Crystal & Symmetry & Theory & Result \\
\hline
tetragonal ordered NpOBr$_{0.5}$Cl$_{0.5}$ & P4mm & r2SCAN+U & mean Bader charge (Np) 2.11 e; mean Bader charge (O) -1.35 e; mean Bader charge (Br) -0.73 e; mean Bader charge (Cl) -0.79 e \\
tetragonal AmCsCl$_{3}$ & P4/mbm & r2SCAN+rVV10 & mean Bader charge (Cs) 0.88 e; mean Bader charge (Am) 1.55 e; mean Bader charge (Cl) -0.81 e \\
monoclinic UCa$_{2}$Na$_{3}$Se$_{6}$ & C2/m & r2SCAN+rVV10 & mean Bader charge (Na) 0.86 e; mean Bader charge (Ca) 1.49 e; mean Bader charge (U) 2.04 e; mean Bader charge (Se) -1.26 e \\
tetragonal NaS$_{2}$ (disodium tetrasulfide) & I$\bar{4}$2d & DFT (r2SCAN) & mean Bader charge (Na) 0.87 e; mean Bader charge (S) -0.43 e \\
rhombohedral AuMn$_{2}$C & R$\bar{3}$m & DFT (r2SCAN) & mean Bader charge (Mn) 1.03 e; mean Bader charge (Au) -0.65 e; mean Bader charge (C) -1.41 e \\
Ba3Bi2RuO9 & P-3c1 & DFT (r2SCAN) & mean Bader charge (Ba) 1.60 e; mean Bader charge (Bi) 2.09 e; mean Bader charge (Ru) 2.07 e; mean Bader charge (O) -1.23 e \\
Rb2TlMg2Br7 & I4/mmm & r2SCAN+rVV10 & mean Bader charge (Rb) 0.86 e; mean Bader charge (Tl) 0.77 e; mean Bader charge (Mg) 1.72 e; mean Bader charge (Br) -0.85 e \\
C8H8BrNO4S & P-1 & r2SCAN+rVV10 & mean Bader charge (C) 0.22 e; mean Bader charge (H) 0.23 e; mean Bader charge (O) -1.32 e; mean Bader charge (N) -1.48 e; mean Bader charge (S) 3.23 e; mean Bader charge (Br) -0.07 e \\
monoclinic CoZn$_{2}$TeO$_{6}$ & C2/c & r2SCAN+U & mean Bader charge (Zn) 1.36 e; mean Bader charge (Co) 1.42 e; mean Bader charge (Te) 3.42 e; mean Bader charge (O) -1.26 e \\
HfAgGa & P-6m2 & DFT (r2SCAN) & mean Bader charge (Hf) 1.35 e; mean Bader charge (Ag) -0.86 e; mean Bader charge (Ga) -0.50 e \\
cubic CuPdRhGe & F$\bar{4}$3m & DFT (r2SCAN) & mean Bader charge (Rh) -0.39 e; mean Bader charge (Pd) -0.31 e; mean Bader charge (Cu) 0.27 e; mean Bader charge (Ge) 0.44 e \\
monoclinic Zn$_{2}$PtMg$_{8}$ & C2/m & DFT (r2SCAN) & mean Bader charge (Mg) 1.41 e; mean Bader charge (Pt) -4.70 e; mean Bader charge (Zn) -3.30 e \\
orthorhombic AlZn$_{2}$Ag$_{5}$ & Pbam & DFT (r2SCAN) & mean Bader charge (Ag) -0.35 e; mean Bader charge (Zn) 0.29 e; mean Bader charge (Al) 1.18 e \\
cubic Ga$_{4}$Ru$_{4}$Ba$_{3}$ & I$\bar{4}$3m & DFT (r2SCAN) & mean Bader charge (Ba) 1.16 e; mean Bader charge (Ru) -0.68 e; mean Bader charge (Ga) -0.19 e \\
hexagonal In$_{2}$CaAs$_{2}$ & P6$_{3}$/mmc & r2SCAN+rVV10 & mean Bader charge (Ca) 1.44 e; mean Bader charge (In) 0.59 e; mean Bader charge (As) -1.31 e \\
MgMnSe2 & R3m & r2SCAN+rVV10 & mean Bader charge (Mg) 1.65 e; mean Bader charge (Mn) 1.13 e; mean Bader charge (Se) -1.39 e \\
triclinic Au$_{8}$CaSb$_{3}$ & P1 & DFT (r2SCAN) & mean Bader charge (Ca) 1.48 e; mean Bader charge (Au) -0.33 e; mean Bader charge (Sb) 0.39 e \\
orthorhombic CuGd$_{2}$CsS$_{4}$ & Cmcm & r2SCAN+rVV10 & mean Bader charge (Cs) 0.78 e; mean Bader charge (Gd) 1.91 e; mean Bader charge (Cu) 0.46 e; mean Bader charge (S) -1.27 e \\
tetragonal Au$_{4}$IrY$_{5}$ & P4/mmm & DFT (r2SCAN) & mean Bader charge (Y) 1.73 e; mean Bader charge (Ir) -1.94 e; mean Bader charge (Au) -1.67 e \\
hexagonal GaHfPd$_{2}$ & P6$_{3}$/mmc & DFT (r2SCAN) & mean Bader charge (Pd) -1.08 e; mean Bader charge (Hf) 1.84 e; mean Bader charge (Ga) 0.31 e \\
monoclinic Sn$_{2}$GaMg$_{8}$ & C2/m & DFT (r2SCAN) & mean Bader charge (Mg) 1.27 e; mean Bader charge (Ga) -3.73 e; mean Bader charge (Sn) -3.19 e \\
tetragonal ordered SrCu$_{2}$Ge$_{1.5}$Si$_{0.5}$ & P$\bar{4}$m2 & DFT (r2SCAN) & mean Bader charge (Sr) 1.37 e; mean Bader charge (Cu) -0.27 e; mean Bader charge (Ge) -0.48 e; mean Bader charge (Si) -0.23 e \\
rhombohedral CuRb$_{3}$Te$_{2}$ & R$\bar{3}$c & r2SCAN+rVV10 & mean Bader charge (Rb) 0.78 e; mean Bader charge (Cu) -0.05 e; mean Bader charge (Te) -1.14 e \\
Sc4IrPd2Sn & R-3m & DFT (r2SCAN) & mean Bader charge (Sc) 1.56 e; mean Bader charge (Ir) -2.30 e; mean Bader charge (Pd) -1.39 e; mean Bader charge (Sn) -1.16 e \\
Ba2Ag3In4Al & P-4m2 & DFT (r2SCAN) & mean Bader charge (Ba) 1.27 e; mean Bader charge (Ag) -0.65 e; mean Bader charge (In) -0.24 e; mean Bader charge (Al) 0.36 e \\
monoclinic Au$_{2}$IrLa$_{4}$ & C2/m & DFT (r2SCAN) & mean Bader charge (La) 1.22 e; mean Bader charge (Ir) -2.04 e; mean Bader charge (Au) -1.41 e \\
Sr12Al14O33 & I-4 & DFT (r2SCAN) & mean Bader charge (Sr) 1.62 e; mean Bader charge (Al) 2.56 e; mean Bader charge (O) -1.67 e \\
orthorhombic LaOS & Cmce & DFT (r2SCAN) & mean Bader charge (La) 2.07 e; mean Bader charge (O) -1.36 e; mean Bader charge (S) -0.71 e \\
RbTa3O6(SeO3)2 & P-3m1 & DFT (r2SCAN) & mean Bader charge (Rb) 0.92 e; mean Bader charge (Ta) 3.07 e; mean Bader charge (Se) 2.08 e; mean Bader charge (O) -1.19 e \\
CsLiBeI4 & P21/m & r2SCAN+rVV10 & mean Bader charge (Cs) 0.84 e; mean Bader charge (Li) 0.90 e; mean Bader charge (Be) 1.62 e; mean Bader charge (I) -0.84 e \\
WMoRhPt & Pmmm & DFT (r2SCAN) & mean Bader charge (W) 0.79 e; mean Bader charge (Mo) 0.73 e; mean Bader charge (Rh) -0.49 e; mean Bader charge (Pt) -1.03 e \\
orthorhombic N$_{2}$H$_{8}$PO$_{3}$F & Pna2$_{1}$ & r2SCAN+rVV10 & mean Bader charge (N) -1.23 e; mean Bader charge (H) 0.51 e; mean Bader charge (P) 3.86 e; mean Bader charge (O) -1.55 e; mean Bader charge (F) -0.85 e \\